When zirconium hafnium oxide (Zr3HfO8) in Pmm2 is calculated with DFT-PBEsol (remark: doubtful), the directionally averaged hole effective mass (harmonic mean) is 1.728 m0.